Calculated properties

[In(C₂H₇O₇P₂)(H₂O)₄]2+ cation in aqueous media, octahedral, singlet, ligand bound by 2 phosphoryl O, protonated at alcohol O and phosphoryl O ×3; ligand, in any protonation state: 1-hydroxyethane-1,1-diphosphonate by B3LYP-D4/C-PCM with 12 explicit outer waters -> ⟨r(In–O_phosphoryl)⟩ 2.167 angstrom, ⟨r(In–OH2)⟩ 2.197 angstrom, number of H-bonds donated to outer-shell waters 11, number of hydrogen bonds donated to the solute by outer-shell water molecules 4